{"formula": "aqueous [WO2(C6H5O)(OH)(H2O)2]", "case": "octahedral, singlet, ligand bound by 1 phenolic O; ligand, in any protonation state: phenolate", "xc": "ωB97M-V/SMD//B3LYP-D4 with 12 explicit outer waters", "total charge on the outer waters from IAO population analysis [e]": 0.18}
{"formula": "the aqueous cleavage of the Si-N bond of Si(NHSiH3)3-NH2 (a cluster model of silicon nitride) by HF with H3O⁺", "case": "3 further explicit waters, etchant at 1 mol/L, its parts already together, associative path", "xc": "r2SCAN-D4/SMD//B3LYP-D4", "remark": "this method missed its lab check", "ΔG_PC relative to isolated reactants (T = 25 °C) [kJ/mol]": -104.0}
{"formula": "F on O's site in a stack of amorphous HfO2 and amorphous SiO2 between TiN(001) electrodes with 1.7 more O per nm²", "case": "2.1 Å from the electrode's outer plane at interface 1 (with the amorphous HfO2), at a site bonded to 2 Hf + 1 Ti, 8.6×10¹³ per cm²", "xc": "HSE06", "remark": "one site in one model; only its sign was checked against measurements", "electron barrier shift (positive for an increase in effective work function) [eV]": -0.17}
{"formula": "MoP", "sg": "P-6m2", "case": "free-standing 1.75 nm thick (0001) film, 11 atomic layers, both faces Mo-terminated, with 5.5 F atoms/nm² adsorbed in an ordered layer on the top face", "xc": "PBEsol on rescaled r2SCAN geometries", "electronic density of states D(E_F) per atom of the conducting material [states/(eV atom)]": 0.565}
{"formula": "c-In2O3", "case": "cerium-for-indium substitution, on the 24d site with 6 O neighbours at a mean 2.19 Å", "xc": "HSE06", "nearest-neighbour Ce–O distance, charge state +1 [angstrom]": 2.17, "distance of the Ce atom from the lattice site, charge +1 [angstrom]": 0.03}
{"formula": "gaseous PdF2⁻", "case": "doublet, anion of: palladium difluoride", "xc": "ωB97X-D3(BJ)", "Pd(center)–F(ligand) distance [angstrom]": 2.019, "angle subtended at Pd by two F atoms [°]": 180}
{"formula": "third transition state in the aqueous cleavage of the Si-N bond of Si(OSiH3)2(NH2)-NHSiH3 (a cluster model of silicon oxynitride) by HF2⁻", "case": "3 further explicit waters, etchant at 1 mol/L, associative path; at this point: H transfer", "xc": "B3LYP-D4/C-PCM", "Si–N(leaving group) distance [angstrom]": 1.904, "abs(ν_imag) [cm⁻¹]": 1004}
{"formula": "H-terminated Si0.5Ge0.5(001)-(2×1) apart from the reaction site, pseudomorphically strained to Si (−2.0%)", "case": "reaction Ge2H6(g) → GeH3* + GeH3* (dissociative adsorption; GeH3 goes to the Si atom and GeH3 to the Ge atom) at the two atoms of one dimer (bare Si and bare Ge), 2.36 nm² cell", "xc": "transition-state theory on HSE06-D3(BJ)//r2SCAN+rVV10 with a ωB97M-V cluster correction", "remark": "r2SCAN+rVV10 missed its lab check on barriers; a lower path may exist; one random arrangement of the alloy", "log10 of the rate constant in s⁻¹ from the adsorbed state at 800 °C": 7.9, "log10 of the rate constant in s⁻¹ from the adsorbed state at 1000 °C": 8.6}
{"formula": "HCO* → CO* + H* on Mo(110)", "xc": "rev-vdW-DF2", "remark": "this method missed its lab check", "energy barrier for the surface reaction from the adsorbed initial state [eV]": 0.67}
{"formula": "amorphous HfO2 with 6.7 OH per 100 Å² of surface", "case": "inhibitor layer of pivalic acid (bound by tBuCOOH + OH* → C5H9O2* + H2O), 1.19 nm² cell", "xc": "rev-vdW-DF2//r2SCAN+rVV10", "remark": "r2SCAN+rVV10 missed its lab check on layers' densities and losses; one patch of a glass that a learned potential made", "number of molecules per unit area at saturation (until sites run out or further molecules gain over 1.0 eV less than the first) [molecules per nm²]": 3.3}
{"formula": "a-InGaZnO4 (cooling rate 270 K/ps)", "case": "O atom (bonded to 3 In and 1 Zn at 1.88 to 2.33 Å), defect-free, quenched sample 6", "xc": "r2SCAN", "remark": "such values missed their lab check; a learned potential made the glass", "¹⁷O quadrupolar coupling constant C_Q [MHz]": 2.39, "electric field gradient asymmetry parameter": 0.47}
{"formula": "GaN", "case": "niobium-for-gallium substitution, net spin 0 μB at charge +2 and 1 μB at charge +1", "xc": "HISS", "remark": "such values missed their lab check", "vertical emission energy for radiative capture of an electron by the defect in charge state +2 [eV]": 0.77, "E_opt (vertical), electron photoionization to the conduction band from charge +1 [eV]": 2.25, "vertical emission energy for radiative hole capture at charge state +1 [eV]": 1.80, "vertical photoionisation energy for hole release from charge state +2 [eV]": 3.29}
{"formula": "Ru(0001) (clean surface)", "case": "bis(cyclopentadienyl)ruthenium adsorbed on a full inhibitor layer of aniline (bound by aniline → C6H6N* + ½ H2; 1.9 per nm²), less one molecule per cell,, 1.57 nm² cell", "xc": "r2SCAN+rVV10", "closest approach of the molecule's C to any surface Ru atom [angstrom]": 2.15, "smallest adsorbate–substrate Ru–Ru separation [angstrom]": 2.56, "height of the precursor Ru atom above the topmost heavy atom of the undisturbed layer [angstrom]": 0.1, "Q_Bader(adsorbate) [e]": -0.45}
{"formula": "a free-standing (111) film of 5 cation layers cut from polar orthorhombic (Pca21) ZrO2", "case": "polar axis c, with 4 × (O added as a peroxide) on each face per 46 Å² cell", "xc": "r2SCAN+rVV10", "remark": "not checked against measurements", "average M–O_3c bond length on the positive polar face [angstrom]": 2.09, "mean Bader charge of 3-coordinate oxygen at the positively polarised face [e]": -1.30, "average M–O_4c bond length on the positive polar face [angstrom]": 2.21, "mean Bader charge of 4-coordinate oxygen at the positively polarised face [e]": -1.34, "mean bond length of peroxide O bound to 2 cations (at the polarization's positive face) [Å]": 2.21, "mean Bader charge of peroxide O bound to 2 cations (at the polarization's positive face) [e]": -0.64}
{"formula": "amorphous oxide with a metal composition of In:Ga:Zn = 1:2:1", "case": "O atom (neighbours Ga at 1.96 Å (which has 5 O), In at 2.07 Å (5 O), In at 2.12 Å (6 O); 3.97 Å from the defect) at an O vacancy (charge 0; the missing O was bonded to 2 Ga and 1 Zn; nearest metals Zn at 1.6 Å, Ga at 1.6 Å, Ga at 1.6 Å, Ga at 3.1 Å and Ga at 3.3 Å)", "xc": "LAK with a full core hole on r2SCAN geometries", "remark": "such values missed their lab check; a learned potential made the glass", "change in oxygen K-edge X-ray absorption onset energy from that of the same atom without the defect [eV]": -0.86, "O K-edge absorption centroid shift relative to the same atom without the defect [eV]": -0.15}
{"formula": "SiCl3F* → SiCl3* + F* on the Si-terminated CoSi2(111) surface", "xc": "harmonic transition-state theory on r2SCAN+rVV10//rev-vdW-DF2", "remark": "the same calculation in rev-vdW-DF2 missed its lab check on barriers", "log10 of the forward rate coefficient in s⁻¹ at 200 °C": -1.8, "log10 of the forward rate coefficient in s⁻¹ at 300 °C": 0.6, "log10 of the forward rate coefficient in s⁻¹ at 400 °C": 2.4, "log10 of the reverse rate coefficient in s⁻¹ per surface site at 300 °C, for unit coverages of the reacting species": -4.5, "base-10 logarithm of the reactive sticking coefficient at 300 °C": -12.3}
{"formula": "PtScP", "sg": "Pnma", "case": "r2SCAN structure, axes b < a < c", "xc": "HSE06 + Boltzmann transport with a constant mean free path", "remark": "the same calculation in r2SCAN missed its lab check; its Fermi surface is small, so slight doping could change this greatly", "ordinary R_H at 295 K (H ∥ a, low-field limit, negative if electron-like) [×10⁻¹⁰ m³/C]": 36.1, "ordinary R_H (B ∥ b, B → 0, 295 K) [×10⁻¹⁰ m³/C]": 16.7, "normal Hall coefficient at 295 K in a weak magnetic field parallel to c (negative for n-type conduction) [×10⁻¹⁰ m³/C]": -55.6, "low-field ordinary Hall constant at 295 K, averaged over field directions (positive if hole-like) [×10⁻¹⁰ m³/C]": -0.953}
{"formula": "W(110) (clean surface)", "case": "reaction MoOCl4 → MoOCl3* + Cl* at a full inhibitor layer of (dimethylamino)trimethylsilane (bound by SiMe3(NMe2) → SiC5H14N* + ½ H2; 2.0 per nm²), 1.48 nm² cell, gas at 10 Pa", "xc": "transition-state theory on optB88-vdW//r2SCAN+rVV10", "remark": "not checked against measurements; the inhibitors move aside, over an unknown barrier; with estimated vibrations", "Arrhenius E_a of the reaction from the adsorbed state at 400 °C [eV]": 0.57, "log10 of the forward rate constant from the adsorbed state (s⁻¹) at 400 °C": 8.9, "log10(r_fwd / s⁻¹) per site at 400 °C, reverse reaction neglected": 4.1}
{"formula": "amorphous oxide with a metal composition of In:Ga:Zn = 1:3:2", "case": "Ga atom (bonded to 4 O at 1.83 to 1.86 Å) (the lower in coupling of 2 such), defect-free, quenched sample 2", "xc": "r2SCAN", "remark": "such values missed their lab check; a learned potential made the glass", "quadrupole interaction constant C_Q of the ⁷¹Ga nucleus [MHz]": -6.7, "electric field gradient asymmetry parameter": 0.25}
{"formula": "gas-phase DI channel e⁻ + GaH2Cl → 2e⁻ + GaH2⁺ + Cl", "xc": "ωB97M-V//ωB97X-D3(BJ)", "remark": "not checked against measurements", "thermochemical threshold E_th(0 K) [eV]": 11.52}
{"formula": "In", "sg": "I4/mmm", "case": "(110) top surface, current in that plane and perpendicular to [1-11], single crystal with fully diffuse surfaces", "xc": "r2SCAN + a Boltzmann size-effect model", "remark": "not checked against measurements", "resistivity of a 5 nm wide square wire at 295 K [μΩ-cm]": 25.5, "resistivity of a 10 nm wide square wire at 295 K [μΩ-cm]": 17.3, "resistivity of a 20 nm wide square wire at 295 K [μΩ-cm]": 13.4}
{"formula": "bare C54-TiSi2(001) surface relative to amorphous SiO2 (OH density 4.1 nm⁻²)", "case": "initial uptake of tricarbonyl(trimethylenemethane)ruthenium after the inhibitor 3-hexyne (100 Pa; a layer with a one-molecule gap in each cell wherever it stays), precursor at 10 Pa", "xc": "transition-state theory on r2SCAN+rVV10 (no better than guessing on published processes)", "remark": "this method missed its lab check on sticking probabilities; first steps on ideal surfaces, not a film's selectivity; one patch of a glass that a learned potential made; the limits are for a further step that takes 1 s or no time; the reference surface relaxed to a lower form; the slab has a lower form; this approach missed its lab check on selectivity; uptake on TiSi2(001) is rough", "lower-bound log₁₀ uptake-rate ratio, TiSi2(001)/SiO2, at 150 °C": 5.7, "lower-bound log₁₀ uptake-rate ratio, TiSi2(001)/SiO2, at 250 °C": 2.0, "lower-bound log₁₀ uptake-rate ratio, TiSi2(001)/SiO2, at 350 °C": -0.5, "upper end of the estimated range of log10 of the TiSi2(001)-to-SiO2 uptake rate ratio at 150 °C": 7.6, "upper end of the estimated range of log10 of the TiSi2(001)-to-SiO2 uptake rate ratio at 250 °C": 8.8, "upper end of the estimated range of log10 of the TiSi2(001)-to-SiO2 uptake rate ratio at 350 °C": 10.3}
{"formula": "tetragonal P42/nmc phase of ZrO2 with Al (6.25% of cation sites) and Gd (6.25% of cation sites), charge-balanced by vacancies on 3.12% of the O sublattice", "case": "stress-free, one quasi-random Zr28Al2Gd2O62 cell", "xc": "LDA", "remark": "not checked against measurements", "shortest pseudocubic lattice parameter [angstrom]": 5.034, "intermediate pseudo-cubic cell parameter [angstrom]": 5.062, "long-axis lattice parameter of the pseudocubic cell [angstrom]": 5.067}
{"formula": "vacancy-compensated Be-substituted B1-AlN (dopant cation fraction 12.5%, 4.17% of N sites empty)", "case": "stress-free, one quasi-random Al42Be6N46 cell", "xc": "r2SCAN", "remark": "not checked against measurements", "unit-cell edge length a [angstrom]": 4.030}